{"compound": "clean W(110)", "system": "inhibitor layer of thiophene (bound by thiophene → C4H4S*), 1.48 nm² cell", "method": "r²SCAN+rVV10", "remark": "this method missed its lab check on layers' densities and losses", "reaction energy per additional molecule on increasing the coverage from 0 to 0.7 nm⁻² [eV]": -4.52, "reaction energy per additional molecule on increasing the coverage from 0.7 to 1.3 nm⁻² [eV]": -4.60, "reaction energy per additional molecule on increasing the coverage from 1.3 to 2 nm⁻² [eV]": -4.63, "reaction energy per additional molecule on increasing the coverage from 2 to 2.7 nm⁻² [eV]": -3.44, "reaction energy per additional molecule on increasing the coverage from 2.7 to 3.4 nm⁻² [eV]": -0.51}
{"compound": "bare Cu(100)", "system": "ordered monolayer of the phosphonic acid C8H19O3P (R-PO(OH)2 → RPO3* + H2, R = octyl)", "method": "optB88-vdW on rev-vdW-DF2 geometries", "remark": "not checked against measurements; a small difference, which magnifies errors", "differential reaction energy per molecule from 3.94 to 4.51 molecules/nm² (negative = favorable) [eV]": 0.0, "differential reaction energy per molecule from 4.51 to 5.26 molecules/nm² (negative = favorable) [eV]": 2.5}